Simulation summary

compound & symmetry & system & theory & result \\
\hline
CaBiS2Br & No. 12 & O_S center (4-fold site), substituted fraction x = 1/12 & CAM-B3LYP & computed largest energy gap near the Fermi level 5.149 eV; computed HOMO-LUMO gap 5.149 eV \\
PtSe2 & No. 62 & - & MS1 & average DOS within approximately ±0.4 eV of the Fermi level 0.317 states/eV per atom \\